First-principles data

r²SCAN predicts that neutral sulfur on the tin site in WTiSn2S8 (C2/m) (24-site supercell) (remark: doubtful: the cell's symmetry or starting geometry may have kept it from a lower structure) has an average outward movement of the atoms coordinating the defect site of -0.156 Å and a largest displacement magnitude among host-lattice atoms of 0.204 Å.
HSE gives ordered Ga0.4Al0.6P0.2Sb0.8 (C2) a ρ of 4.502 g/cm3, an average nearest-neighbour interatomic distance of 2.588 Å and a mean nearest-neighbour (NN) distance of antimony for a coordination number of 4 of 2.642 Å.